formula	space group	method	magnitude of e²qQ/h at the Zn site [MHz]	highest nuclear quadrupole resonance frequency of zinc [MHz]	zz component of the Ga electric-field-gradient tensor in its principal axis system [×10²¹ V/m²]	EFG asymmetry (Ga)	magnitude of e²qQ/h at the Ga site [MHz]	highest nuclear quadrupole resonance frequency of gallium [MHz]
Zr3NiIr2Zn2Ga	Amm2	r2SCAN meta-GGA	5.26	1.57	1.99	0.48	8.25	4.28